When O on N's site with added H near the interface of Si3N4 on the polar faces of GaN (Si₃N₄/GaN interface 1, gallium-polar (0001) orientation of the GaN, 1.4 Å into the GaN) is calculated with r2SCAN (remark: one site in one model; shallow levels aren't counted; its depth differs with its charge), the thermodynamically stable charge state for EF at the GaN valence band maximum is 2 e and the charge state with the lowest formation energy for EF at the CBM of GaN is 0.00 e.

When a near-interface interstitial H atom in the Al₂SiO₅-on-GaN(0001) stack (in GaN, 1.8 Å from the Ga-face GaN(0001)/Al₂SiO₅ interface (no. 1), bonded to 1 N for q = +1 and 1 Ga for q = -1) is calculated with TASK (remark: one site in one model; shallow levels aren't counted; its depth differs with its charge), the thermodynamically stable charge state for EF at the GaN valence band maximum is 1 e and the charge state with the lowest formation energy for EF at the CBM of GaN is -1 e.